When perovskite (BaTiO3)_8 containing 1 Ba-site La and 1 Ti-site Ga (one stress-free quasi-random supercell, space group: R3m, pseudocubic axes: a ≤ b ≤ c, single domain, temperature: 0 K, strain: fixed) is calculated with DFT-LDA (remark: the same calculation in r2SCAN+rVV10 missed its lab check; the cell is polar, so this may be a frozen ferroelectric's response), the lowest principal static permittivity is 101, the middle principal static permittivity is 175 and the highest principal static permittivity is 175.
We ran r²SCAN+rVV10 with PBEsol's Born charges and ε∞ on a perovskite CaTiO3 supercell of 8 formula units with 1 Ti replaced by Mg and another 1 by W (most favorable arrangement found, cell and ions relaxed, space group P1, pseudo-cubic axes with a ≤ b ≤ c, monodomain fixed-strain response at 0 K) (remark: this method missed its lab check; functionals disagree over twofold along one direction; the cell is polar, so this may be a frozen ferroelectric's response; r2SCAN+rVV10 overestimates undoped CaTiO3's permittivity) and found that its lowest principal static permittivity is 109, its middle principal static permittivity is 139 and its highest principal static permittivity is 253.
We ran r²SCAN+rVV10 with PBEsol's Born charges and ε∞ on a perovskite SrHfO3 supercell of 8 formula units with 1 Hf replaced by In and another 1 by Ta (lowest-energy arrangement found, stress-free, space group P-1, pseudocubic axes with a ≤ b ≤ c, single domain at 0 K, clamped strain) (remark: this method missed its lab check) and found that its lowest principal static permittivity is 25.3, its middle principal static permittivity is 30.2 and its highest principal static permittivity is 31.0.
When CaTiO3 (perovskite, 8 f.u.) with In-for-Ti substitution (×2) and O vacancy (×1) (most favorable arrangement found, cell and ions relaxed, space group P1, pseudo-cubic axes with a ≤ b ≤ c, monodomain fixed-strain response at 0 K) is calculated with r²SCAN+rVV10 with PBEsol's Born charges and ε∞ (remark: this method missed its lab check; the cell is polar, so this may be a frozen ferroelectric's response; r2SCAN+rVV10 overestimates undoped CaTiO3's permittivity), the lowest principal static permittivity is 52.2, the middle principal static permittivity is 72.4 and the highest principal static permittivity is 78.4.
We ran DFT (PBEsol) on a perovskite SrZrO3 supercell of 8 formula units with 1 Zr replaced by Al and another 1 by Ta (lowest-energy arrangement found, stress-free, space group P-1, pseudocubic axes with a ≤ b ≤ c, single domain at 0 K, clamped strain) (remark: the same calculation in r2SCAN+rVV10 missed its lab check) and found that its lowest principal static permittivity is 33.8, its middle principal static permittivity is 36.5 and its highest principal static permittivity is 80.1.
We ran DFT (PBEsol) on (P + N)-doped rutile TiO2 (16-f.u. cell, 1 Ti replaced with P, 1 O replaced with N) (stress-free monoclinic cell (Cm), most stable ordering examined, axes of the rutile prototype with a ≤ b, constant-strain values for one domain at 0 K) (remark: the same calculation in r2SCAN+rVV10 missed its lab check; the rutile cell is partly reconstructed; the rutile cell can't hold a distortion that may lower it; the cell is polar, so this may be a frozen ferroelectric's response; undoped rutile TiO2 comes out much too soft) and found that its lowest principal static permittivity is 62.6, its middle principal static permittivity is 91.1 and its highest principal static permittivity is 199.